Simulation summary

arsenic dangling bond with two Ga neighbours and one Al neighbour plus an added F atom, near an Al<sub>2</sub>O<sub>3</sub>/GaAs(001) (As-terminated) interface, 1.0 Å from interface 2 on the GaAs side, bottom As-terminated GaAs(001) surface in contact with Al<sub>2</sub>O<sub>3</sub> by HISS (remark: one site in one model; a lower structure may be missing; the passivant doesn't stay bonded at the defect; includes a wider rearrangement of the stack; the defect moves or rebonds away from this site; the same calculation in HSE06 missed its lab check) → ε(-1/-2) − E<sub>VBM</sub>, GaAs 1.09 eV